LiSnI3(010) slab (No. 36) | r2SCAN | γ_surf: 0.0 J m⁻²
KAgSn3(101) slab (No. 107) | r2SCAN | γ_surf: 0.4 J m⁻²
LaCoN3 (No. 100), no spin | r2SCAN | volume: 12 Å³ per atom
Ta9O21(PO4) (I-4) | r2SCAN | calculated Kane energy EP of the lowest direct interband transition: 0.00 eV